DFT results

Compound & Space group & System & Method & Remark & Result \\
\hline
BN & F-43m & N on B's site, net spin 1 μB at charge -1 and 0 μB at charge -2, in a metastable form at charge -2 & DD-r2SCAN & - & mass-weighted displacement ΔQ between the charge states (-1/-2) 0.87 amu^½ Å; largest displacement of an atom between the charge states (-1/-2) 0.13 Å \\
Ca segregant at the Σ3 (112)[1-10] STGB in bcc Mo & - & A = 0.73 nm² per solute & r2SCAN & only its sign was checked against measurements & Rice-Wang change in the work of separation per solute atom (negative if embrittling) (solute left where the cleavage finds it) -3.53 eV; change in the work of separation per area (solute left where the cleavage finds it) -0.78 J/m² \\
Sn replacing Al at the coincident-site interface formed by Al-terminated θ-CuAl₂(001) and TiN(001) & - & 0.72 nm² of interface per solute atom, surface cell ratio 1:4, relative rotation 0°, residual TiN strain 0.3% / 0.3% & PBEsol & the same calculation in r2SCAN missed its lab check; an idealized interface, with no sites tried inside the TiN & Rice-Wang change in the work of separation per solute atom (negative if embrittling) (solute on the TiN fracture surface) 0.54 eV \\
amorphous oxide of In and Ga in the atomic ratio 2:1 & - & O atom (neighbours Ga at 1.97 Å (which has 4 O), In at 2.17 Å (5 O), In at 2.22 Å (6 O), In at 2.24 Å (5 O); 2.65 Å from the defect) at an O vacancy (charge 0; the missing O was bonded to 4 In; nearest metals In at 1.8 Å, In at 1.9 Å, In at 2.4 Å, In at 2.5 Å and Ga at 3.5 Å), spectral broadening 1 eV, measured ZnO peak used as the energy calibration standard & r2SCAN with a full core hole & such values missed their lab check; a learned potential made the glass & onset of the O K-edge absorption (where the cross-section reaches 0.25 Mb) 532.07 eV; centroid of the O K-edge absorption (over 528 to 548 eV) 538.35 eV; peak energy of the O K-edge absorption (1st of 3 peaks) 533.5 eV; peak energy of the O K-edge absorption (2nd of 3 peaks) 536.4 eV; peak energy of the O K-edge absorption (3rd of 3 peaks) 538.9 eV \\
monoclinic zirconia & - & hydrogen–magnesium defect pair (Hᵢ–Mg_{Zr}), charge 0, spin 1/2, about C1 symmetry, nucleus: Mg with 6 O at 2.05 to 2.35 Å and 1 H at 2.12 Å, part of the defect, 2.56 Å from the atom with the most spin & HSE06 & this charge is never the stable one & quadrupole coupling eQVzz/h of ²⁵Mg -4.91 MHz; field-gradient asymmetry η 0.48; net spin on the atom (in its Voronoi cell) 0.002 electrons; net s spin on the atom (in its PAW sphere) -0.001 electrons \\
(0001)-oriented hexagonal La₂O₃ with a hydroxylated surface carrying 10.0 OH sites per nm² & - & N atom (bonded to 2 C, and to La of the surface) of intact adsorbed pyridine, coverage 0.83 × 10¹⁴ cm⁻² & r2SCAN ΔSCF on r2SCAN+rVV10 geometries & its lab check passed, but had no case like this; one of several forms of this termination; the surface is metastable, as it has a lower form; a little less sure, as it converged slowly & core-level N 1s binding energy (from the vacuum level of the adsorbate-free surface, calibrated to one measured line) 403.72 eV \\
the aqueous cleavage of the Si-O bond of SiF3-OSiH3 (a cluster model of SiO2) by F⁻ & - & 4 further explicit waters, etchant at 1 mol/L, associative path & LC-ωPBE-D3(BJ)/SMD//B3LYP-D4 & this method missed its lab check & Gibbs energy of the first intermediate relative to the separated reactants (adduct, 25 °C) -25.5 kJ/mol; Gibbs energy of the second transition state relative to the separated reactants (Si-O forms, 25 °C) -8.6 kJ/mol; Gibbs energy of the second intermediate relative to the separated reactants (adduct, 25 °C) -28.0 kJ/mol; Gibbs energy of the third intermediate relative to the separated reactants (adduct, 25 °C) 4.6 kJ/mol; Gibbs energy of the fourth intermediate relative to the separated reactants (adduct, 25 °C) -8.5 kJ/mol; Gibbs energy of the fifth transition state relative to the separated reactants (Si-O breaks, 25 °C) -1.0 kJ/mol \\
interstitial C near the interface of SiO2 on 4H-SiC(11-20) & - & 0.7 Å into the amorphous SiO2 from interface 2, bonded to 1 C + 1 O at charge +2, bonded to 1 O + 2 Si at charge -2 & HSE06 & one site in one model; shallow levels aren't counted; includes a wider rearrangement of the stack & stable charge with the Fermi level at the VBM of 4H-SiC 2 e; stable charge with the Fermi level at the CBM of 4H-SiC -1 e \\
gas-phase reaction SnCl₄ + H₂O₂ → Sn(OOH)Cl₃ + HCl & - & - & transition-state theory with Eckart tunneling on r2SCAN-D4//ωB97X-D3(BJ) & the same calculation in ωB97M-V missed its lab check on rates & log10 of the rate constant in cm³ molecule⁻¹ s⁻¹ (100 °C, high-pressure limit) -20.0; log10 of the rate constant in cm³ molecule⁻¹ s⁻¹ (200 °C, high-pressure limit) -18.6; log10 of the rate constant in cm³ molecule⁻¹ s⁻¹ (300 °C, high-pressure limit) -17.7; log10 of the rate constant in cm³ molecule⁻¹ s⁻¹ (400 °C, high-pressure limit) -17.0 \\
the reaction Ir(MeCp)(cod)* → Ir(MeCp)* + cod* on Ir(211) precovered with 1.1 (MeCp) per nm² & - & 1.82 nm² cell, cod: 1,5-cyclooctadiene & optB88-vdW//rev-vdW-DF2 & the same calculation in rev-vdW-DF2 missed its lab check on clean surfaces' barriers; an adsorbate's ring lies on the surface, and has nearly left its metal; DFT didn't follow the whole path & activation barrier from the adsorbed reactant 0.99 eV \\
exchange reaction SiHCl₃(g) + SnCl₄(g) → SiCl₄(g) + SnHCl₃(g) & - & - & ωB97X-D3(BJ) & - & activation entropy at 298 K and 1 bar (from separated reactants, singlet path) -168.4 J/(mol K); zero-point contribution to the activation enthalpy (from separated reactants, singlet path) 2.0 kJ/mol \\
HfO₂:(Al,Nb) in the polar Pca2₁ phase, on 6.25% and 6.25% of cation sites respectively & - & film orientation (001), biaxial strain 0%, one Hf₂₈Al₂Nb₂O₆₄ SQS, switching path: uniform, polar ↔ spacer layer swap & r2SCAN & not checked against measurements & switching barrier 33.6 meV per formula unit; energy of the reversed state relative to the start, with the dopants left in place 9.0 meV per formula unit; spontaneous polarization (half the charge switched along c) 46.0 μC/cm² \\